Calculated properties

Q: What does WC give for the (110) surface plane of In₂NP [Pmc2₁] (film thickness 13.3 Å)?
A: The ionization potential is 5.1 eV.

Q: What does GGA-PBE give for the (010) surface plane of W₂MoGeSi₅ [Cm] (film thickness 6.9 Å)?
A: The density of states within about 0.2 eV of the Fermi energy is 0.725 states/eV per atom.

Q: What does r²SCAN give for Li₃TlSe₃ [Pm3̄m]?
A: The bulk elastic modulus is 39 GPa.

Task: estimate the r²SCAN result for a neutral Te vacancy (next to 3 Mo) in MoVS2Te2 [P3m1] (24-atom cell, from the pure elements) (remark: doubtful: it includes the strain energy of another functional's geometry).
Answer: defect formation enthalpy ΔHf 1.8 eV

Task: estimate the GGA-PBE result for Hf2Zr2NbN5 [R3m].
Answer: lattice parameter a 3.217 Å and lattice parameter c 39.19 Å

Q: What does GGA-PBEsol give for the (112̄0) surface plane of NiAs-type CrSb [P6₃/mmc] (film thickness 4.0 Å)?
A: The electron work function is 5.1 eV.

Task: estimate the GGA-PBE result for a sheet of Zr3SeS5.
Answer: ionization potential 6.4 eV

Task: estimate the GGA-PBEsol result for the (001) surface plane of rock-salt GaN (film thickness 12.7 Å).
Answer: electron affinity (EA) 4.6 eV
Experimentally, GaN (P63mc) has an electron affinity of 4.07 eV.

Task: estimate the GGA-PBEsol result for the neutral O vacancy (Vac_{O}) (site 1 of 4) in TaVO₅ [Pnma] (28-site supercell) (remark: doubtful: the moment doesn't fit the electron count, so bands are partly filled on this k-mesh).
Answer: M_tot per cell 1.835 μ_B and max. atomic spin moment ms 1.019 μ_B

Task: estimate the r²SCAN result for the neutral Cl vacancy (VCl) (site 1 of 3) in KNa₄Cl₅ [C2/m] (30-atom host supercell, chemical potentials taken from the elemental phases).
Answer: defect formation enthalpy ΔHf 4.9 eV

Task: estimate the r2SCAN+D3(BJ) result for Si substituting for N in AgNO2 [Imm2] (1 in 8).
Answer: lattice parameter a 3.271 Å, b-axis lattice constant 6.332 Å, lattice parameter c 5.178 Å, average bond length at the dopant site (2 nearest neighbors) 1.596 Å and change in cell volume per atom 2.887 %

Task: estimate the GGA-PBE result for the (100) surface plane of β-MnO₂ (film thickness 6.7 Å) (remark: not the ground state).
Answer: magnetic moment 1.0 Bohr magnetons per atom